Computed values

## LaN2 (I4/mmm)
HSE06 results
DOS near E_F (about ±0.4 eV): 0.473 states/eV per atom

## HfGeO₄ (P4/nbm)
PBEsol results
formation energy from the elements: -2.71 eV/atom